Calculated properties

According to DLPNO-CCSD(T)/CBS//B3LYP-D4 plus ωB97M-V/SMD solvation, HF + SiF2(GeH3)2 → SiF3(GeH3) + GeH4 (in water) (undissociated species, c = 1 mol/L, pure H2O as implicit solvent only) (remark: checked against only a few measurements; the continuum hydrates HF too weakly) has a Gibbs energy of reaction at 25 °C of -137.9 kJ/mol.
At the r2SCAN-D4/SMD//B3LYP-D4 level, H2O2 + Si(OH)(AsH2)(SiH3)2 → H2O + Si(OH)(AsH2)(SiH3)(OSiH3) (in water) (undissociated species, c = 1 mol/L, pure H2O as implicit solvent only) (remark: checked against only a few measurements) shows a Gibbs energy of reaction at 25 °C of -509.8 kJ/mol.
At the ωB97M-V/SMD//B3LYP-D4 level, HF + SiH(GeH3)3 → SiF(GeH3)3 + H2 (in water) (undissociated species, c = 1 mol/L, pure H2O as implicit solvent only) (remark: checked against only a few measurements; the continuum hydrates HF too weakly) shows a Gibbs energy of reaction at 25 °C of -71.2 kJ/mol and an electronic energy of reaction of -66.2 kJ/mol.
According to ωB97M-V/SMD//B3LYP-D4, CH3COOH + Si(CH3)3(OSiH3) → Si(CH3)3(OC(O)(CH3)) + SiH3(OH) in water (undissociated species, c = 1 mol/L, pure H2O as implicit solvent only) (remark: checked against only a few measurements) has a Gibbs energy of reaction at 25 °C of 18.7 kJ/mol and an electronic energy of reaction of 18.2 kJ/mol.